DFT results

r2SCAN run on Co₃Ge₇ (space group Im3̄m, No. 229) finished: formation energy per atom = 0.04 eV atom⁻¹
r2SCAN run on Ca7Ge4Cl28 (space group P-1) finished: high-frequency dielectric constant ε∞ (r2SCAN) = 2.58
r2SCAN run on VO (space group R3̄, No. 148) finished: shear modulus of elasticity = 119 GPa, Young's modulus E = 293 GPa
r2SCAN run on NOF₃ (space group Pa3̄, No. 205), (111) face finished: surface energy = 0.03 J m-2
r2SCAN run on CdGa4ON4 (space group P3m1), no spin finished: formation energy per atom = -0.72 eV atom⁻¹
r2SCAN+U run on MgVSiO₄ (space group Imma, No. 74) finished: formation energy per atom = -2.86 eV atom⁻¹
r2SCAN+rVV10 run on HfTiO2S2 (space group P21) finished: net spin moment = 0.00 Bohr magnetons per atom
r2SCAN run on NH₄LiSeO₄ (space group Pna2₁, No. 33) finished: shear modulus of elasticity = 12 GPa, Young's modulus E = 31 GPa
r2SCAN run on TaOsP (space group Pnma, No. 62), (101) face finished: surface energy = 2.27 J m-2
r2SCAN+rVV10 run on MgAl₂Te₄ (space group Amm2, No. 38), (031) face (remark: may be polar) finished: surface energy = 0.42 J m-2
r2SCAN run on Hf₄Zr₂Mo₂ON (space group I4/mmm, No. 139) finished: net spin moment = 0.00 Bohr magnetons per atom
HSEsol run on LiCaBr₃Cl₂ (space group Pnma, No. 62) finished: ε∞ = 4.06, frequency of the lowest Γ-point optical mode = 26 cm⁻¹, highest Γ-point phonon frequency including LO–TO splitting = 402 cm⁻¹